Calculated properties

When monoclinic cesium thallium tungsten oxide (CsTlWO4) in #12 is calculated with r²SCAN, the computed smallest valence-to-conduction band separation at the same k-point is 4.56 eV.
We ran r2SCAN+rVV10 on trigonal Zr5P3Te4 in #164 and found that its E_f is -1.33 eV/atom.
We ran r²SCAN on cubic sodium bismuth antimonide (Na2BiSb) in #225 and found that its volume per atom is 26.9 Å^3/atom.
When cubic Ti-Mo compound TiMo in #227 is calculated with r²SCAN, the magnetic moment per atom is 0.51 μB/atom.
We ran r²SCAN on tetragonal TiNd2O2N2 in #138 (NSP calculation) and found that its E_f is -2.56 eV/atom.
When cubic Os-Rh-Al compound OsRhAl2 in #225 is calculated with r²SCAN, the magnetic moment per atom is 0.00 μB/atom.
We ran PET-OMAD, anharmonic (SCPH) (on a structure that the potential relaxed and DFT didn't) on B2 potassium iodide (temperature: 300) and found that its lowest static mode wavenumber in the superlattice at room temperature from SCPH using a machine-learned force field is 15 cm^-1, its static frequency of the softest cell-doubling mode at room temperature (SCPH, machine-learned potential) is 18 cm^-1, its static frequency of the lowest Γ-point optical phonon, if polar, at room temperature from SCPH with a machine-learned potential is 66 cm^-1, its SCPH anharmonicity score at room temperature computed with a machine-learned interatomic potential is 0.46, its vibrational free energy at room temperature from SCPH with a machine-learned potential is -94.1 meV per atom and its onset temperature of phonon stability (SCPH, ML potential) is 0.0 K.
When ScRu2Si2 in I4/mmm is calculated with GGA-PBEsol, the density ρ is 6.51 g cm⁻³ and the density of states at the Fermi level is 0.56 per eV per atom.